PET-OMat-S (machine-learned potential) run on Co₈Cu in I4/mmm, tetragonal finished: bulk modulus = 174 GPa
r2SCAN run on Ni₂Si (dinickel silicide) in Pnma, orthorhombic, biaxially strained by -2.25% in the (100) plane, cell otherwise fixed finished: calculated band-gap energy = 0.00 eV [experimental value: unstrained Ni2Si (Pnma): band gap = 0 eV (metallic, no gap)]
HSE06 run on Pd₇Cu in Fmmm, orthorhombic finished: density of states N(E) averaged over approximately EF ± 0.2 eV = 1.113 states/eV per atom
r2SCAN run on RbCuCoTe₂ in I4̄m2, tetragonal, cell parameters taken from RbCuMnTe₂ finished: ⟨dNN⟩ = 2.903 Å, ⟨d⟩ from the Co site to its 8 NNs = 2.875 Å